Calculated properties

Calculations on SnIn$_2$Ag$_4$Sb in Pmm2, No. 25 with DFT-PBE yield a distance from Sn to its farthest first-shell neighbor of 3.368 Å.

With MACE-MPA-0 (machine-learned potential), we obtain for TiZrSr$_2$O$_6$ in P4mm, No. 99 an atomic volume of 14 Å^3/atom.

Calculations on Pd$_3$MoW$_2$Si$_3$ in I4mm, No. 107 with DFT (r2SCAN) yield a near-Fermi-level density of states (DOS, window half-width ≈ 0.2 eV) of 0.820 states/eV per atom.

With DFT-PBEsol, we obtain for a sheet of WSSe (+4% uniaxial strain along a shortest lattice vector) a CBM depth below vacuum of 3.9 eV.

With DFT-PBEsol, we obtain for Al$_{10}$WNb in P312, No. 149 an atomic volume of 16 Å^3/atom.

Calculations on Fe$_2$Pd in Fmmm, No. 69 with PET-OMat-S (machine-learned potential) yield a Hill-averaged shear modulus G$_H$ of 20.11 GPa, an aggregate Young's modulus Y (VRH) of 57.77 GPa, a Voigt-Reuss-Hill Poisson ratio ν$_{VRH}$ of 0.436, a longitudinal sound speed in the polycrystalline material of 4.404 km/s, an aggregate shear-wave velocity V$_S$ of 1.484 km/s and a θ$_D$ from elastic constants of 212.6 K.

Calculations on NiTiSi$_2$ in P4/mmm, No. 123 (+3% uniaxial strain along [001]) with MACE-MPA-0 (machine-learned potential) yield an atomic volume of 13 Å^3/atom.

With DFT-PBE, we obtain for ScCu2 in I41/amd a computed E$_g$ of 0.0 eV.

Calculations on Ir$_3$TiO$_8$ in C2/m, No. 12 with SevenNet-l3i5 (machine-learned potential) (remark: without LO-TO splitting) yield a highest-frequency Γ mode without LO–TO splitting of 708 cm⁻¹.

Calculations on Na2CoF4 in P21/c with DFT (r2SCAN) yield a magnetic moment per atom of 0.4 Bohr magnetons per atom.

With DFT-PBEsol, we obtain for anti-Ruddlesden-Popper Ba$_4$Sb$_2$O in I4/mmm, No. 139 a directionally averaged hole effective mass (harmonic mean) of 0.207 m_0.

With DFT-PBE, we obtain for KBBF (Be$_2$KBO$_3$F$_2$) (-0.75% biaxial strain in the (0001) plane) a directionally averaged hole effective mass (harmonic mean) of 2.395 m_0, an energy difference ΔE with respect to the unstrained lattice of 1.239 meV atom⁻¹ and an average in-plane stress (σ$_{xx}$ + σ$_{yy}$)/2 (tensile > 0) of -1.918 GPa.